Calculated properties

At the r2SCAN+rVV10 level, a surface Hf atom (bonded to 4 O, and to 2 O of the adsorbate; 0.8 Å below the adsorbate-free surface's top heavy atom) beside reacted acetylacetone (enol) (split into C5H7O2 (on Hf) and H (on O)) on clean monoclinic HfO<sub>2</sub>(001) surface (adsorbed at an areal density of 0.95/nm²) (remark: the surface is metastable, as it has a lower form; other products may be lower) shows a shortest bond length Hf-O of 1.92 Å, a longest bond length Hf-O of 2.19 Å, a shortest bond length Hf-O (to the adsorbate) of 2.14 Å and a longest bond length Hf-O (to the adsorbate) of 2.20 Å. According to r2SCAN+rVV10, a Hf atom (bonded to 4 O, and to N of the surface) of intact adsorbed Hf(OEt)4 on β-Si<sub>3</sub>N<sub>4</sub>(0001) surface with 6.0 NH<sub>2</sub> and 6.0 NH groups per nm² (adsorbed at an areal density of 0.67/nm²) has a shortest bond length Hf-O of 1.93 Å, a longest bond length Hf-O of 2.00 Å, a bond length Hf-N (to the surface) of 2.35 Å and a height above the adsorbate-free surface's top heavy atom of 2.3 Å.